DFT results

We ran r²SCAN on Zr2CoCuSn2 (I-42d) and found that its ρ is 7.76 g/cm³, its formation energy with respect to competing phases is -81 meV per atom and its crystal binding energy relative to isolated atoms is 4.95 eV/atom.

We ran r²SCAN on VFe (Pm-3m) and found that its ρ is 7.01 g/cm³, its formation energy with respect to competing phases is 55 meV per atom, its crystal binding energy relative to isolated atoms is 4.72 eV/atom and its Fermi-level density of states is 0.81 per eV per atom.

When fluorite-type ScH₂ (Fm-3m) is calculated with r²SCAN, the ρ is 2.89 g/cm³, the formation energy with respect to competing phases is -33 meV per atom, the crystal binding energy relative to isolated atoms is 3.64 eV/atom and the Fermi-level density of states is 0.22 per eV per atom. When ScH2 (Fm-3m) is measured, the density is 2.851 g/cm³ (CaF2 type, 298 K).

We ran r²SCAN on VMgO₃ (Cmcm) and found that its ρ is 2.96 g/cm³, its formation energy with respect to competing phases is -4 meV per atom and its crystal binding energy relative to isolated atoms is 5.79 eV/atom.

We ran r2SCAN+rVV10 on CaBa₂P₂ (Ibam) and found that its ρ is 3.78 g/cm³, its formation energy with respect to competing phases is 23 meV per atom and its crystal binding energy relative to isolated atoms is 4.04 eV/atom.

We ran r²SCAN on Cu₂SiSe₃ (Cc) and found that its ρ is 5.25 g/cm³, its formation energy with respect to competing phases is 19 meV per atom and its crystal binding energy relative to isolated atoms is 3.69 eV/atom. In the lab, it shows a density of 5.15 g/cm³ (β, monoclinic).

We ran r²SCAN on CdBeGe2N4 (I-4) and found that its ρ is 6.03 g/cm³, its formation energy with respect to competing phases is 133 meV per atom and its crystal binding energy relative to isolated atoms is 4.27 eV/atom.

We ran r²SCAN on SnCo₂Sc₆ (Immm) and found that its ρ is 4.63 g/cm³, its formation energy with respect to competing phases is 17 meV per atom, its crystal binding energy relative to isolated atoms is 4.44 eV/atom and its Fermi-level density of states is 0.55 per eV per atom.

When Ni₃Cs₂S₄ (Fmmm) is calculated with r²SCAN, the ρ is 4.28 g/cm³, the formation energy with respect to competing phases is -104 meV per atom and the crystal binding energy relative to isolated atoms is 3.91 eV/atom.

When Hg₈Ca (I4/mmm) is calculated with r²SCAN, the ρ is 12.02 g/cm³, the formation energy with respect to competing phases is -4 meV per atom, the crystal binding energy relative to isolated atoms is 0.84 eV/atom and the Fermi-level density of states is 0.34 per eV per atom.

When GaVTiC (P-3m1) is calculated with r²SCAN, the ρ is 5.92 g/cm³, the formation energy with respect to competing phases is 9 meV per atom, the crystal binding energy relative to isolated atoms is 5.66 eV/atom and the Fermi-level density of states is 0.34 per eV per atom.

When CuIrB (Fdd2) is calculated with r²SCAN, the ρ is 12.62 g/cm³, the formation energy with respect to competing phases is -40 meV per atom, the crystal binding energy relative to isolated atoms is 5.95 eV/atom and the Fermi-level density of states is 0.16 per eV per atom.

We ran r²SCAN on CsB₆ (Pm-3m) and found that its ρ is 4.00 g/cm³, its formation energy with respect to competing phases is 132 meV per atom, its crystal binding energy relative to isolated atoms is 5.27 eV/atom and its Fermi-level density of states is 0.23 per eV per atom.

We ran r²SCAN on Cr₅S₈ (C2/m) and found that its ρ is 3.80 g/cm³, its formation energy with respect to competing phases is 29 meV per atom, its crystal binding energy relative to isolated atoms is 4.13 eV/atom and its Fermi-level density of states is 0.20 per eV per atom.

When Mn2Co3Si (P63/mmc) is calculated with r²SCAN, the ρ is 7.16 g/cm³, the formation energy with respect to competing phases is 120 meV per atom, the crystal binding energy relative to isolated atoms is 4.49 eV/atom and the Fermi-level density of states is 0.56 per eV per atom.

We ran OFR2 on AlTa₄C₃ (P6₃/mmc) and found that its ρ is 12.86 g/cm³ and its Fermi-level density of states is 0.34 per eV per atom. Experimentally, it has a density of 13.2 g/cm³ (β (413 MAX phase), theoretical density from lattice parameters).

When Heusler AlMnPd₂ (Fm-3m) is calculated with r²SCAN, the ρ is 8.41 g/cm³, the formation energy with respect to competing phases is 17 meV per atom, the crystal binding energy relative to isolated atoms is 4.47 eV/atom and the Fermi-level density of states is 0.41 per eV per atom.

We ran r²SCAN on CoBa₂H₆ (Fm-3m) and found that its ρ is 4.66 g/cm³, its formation energy with respect to competing phases is -27 meV per atom, its crystal binding energy relative to isolated atoms is 3.09 eV/atom and its Fermi-level density of states is 0.14 per eV per atom.

We ran r²SCAN on CaMgO2 (Pmmn) and found that its ρ is 3.46 g/cm³, its formation energy with respect to competing phases is 95 meV per atom and its crystal binding energy relative to isolated atoms is 5.37 eV/atom.

We ran r²SCAN on Zn₂La₄O (I4/mmm) and found that its ρ is 6.18 g/cm³, its formation energy with respect to competing phases is 40 meV per atom, its crystal binding energy relative to isolated atoms is 4.11 eV/atom and its Fermi-level density of states is 0.41 per eV per atom.

We ran r²SCAN on MgAs₂ (I4₁22) and found that its ρ is 3.99 g/cm³, its formation energy with respect to competing phases is 45 meV per atom and its crystal binding energy relative to isolated atoms is 2.90 eV/atom.

When SmTiGe (I4/mmm) is calculated with r²SCAN, the ρ is 6.80 g/cm³ and the Fermi-level density of states is 0.41 per eV per atom.

We ran r²SCAN on MnSc₆As₂ (P-62m) and found that its ρ is 4.27 g/cm³, its formation energy with respect to competing phases is -20 meV per atom, its crystal binding energy relative to isolated atoms is 4.46 eV/atom and its Fermi-level density of states is 0.42 per eV per atom.

We ran r²SCAN on WZr₃N₆ (Cmc2₁) and found that its ρ is 7.19 g/cm³, its formation energy with respect to competing phases is -11 meV per atom and its crystal binding energy relative to isolated atoms is 6.79 eV/atom.